Simulation summary

Crystal & Symmetry & Method & Remark & Energy of formation [eV per atom] \\
\hline
Zr₄C₂AsO & R3̄m & SevenNet-l3i5 (machine-learned potential) & - & -1.4 \\
LuWO₄ & I4₁/a & optPBE-vdW & doubtful: it includes the strain energy of another functional's geometry & -2.8 \\